Calculated properties

Formula  Symmetry  Case  Method  Electron affinity [eV]
La2AgP2O  C2/m  (110) surface, 8.0 Å film  r2SCAN+D3(BJ)  2.36
Mg2MnGaN4  Pmn21  (010) surface, 11.4 Å film  HISS  2.88